According to r2SCAN, InGaAl2N4 (I-42m) (-1.2% equibiaxial strain in (001)) has a strain perpendicular to the (001) plane of 1.373 %.

At the r2SCAN level, Ir3In2Al (P4/mmm) (+3.6% equibiaxial strain in (001)) shows a strain perpendicular to the (001) plane of -4.496 %.